## ScAl<sub>3</sub> in P4/mmm, tetragonal, biaxially strained by -1.5% in the (001) plane
DFT (LDA) results
DOS near E<sub>F</sub> (about ±0.4 eV): 0.310 states/eV per atom

## BiSbSeTe<sub>2</sub> in Cm, monoclinic, neutral Te-site vacancy (V<sub>Te</sub>) (site 2 of 4), supercell of 30 atoms
LAK results
computed maximum gap around the Fermi energy: 0.393 eV
computed energy gap between occupied and unoccupied states: 0.393 eV

## Sb<sub>2</sub>SSeI<sub>2</sub> in Pmn2<sub>1</sub>, orthorhombic, Si atom occupying a Sb lattice site (Si<sub>Sb</sub>) (3-fold site), 1 out of 8
PBE+D3(BJ) results
unit-cell parameter a: 4.039 angstrom
unit-cell edge length b: 8.564 angstrom
c-axis length: 10.28 angstrom
avg. dopant–NN distance (3 neighbors): 2.288 angstrom
volumetric strain based on volume per atom: -0.611 %

## LuOF(0001) slab in R-3m, rhombohedral, slab thickness = 18.6 Å
HSE06@PBE results
electron affinity (EA): 1.67 eV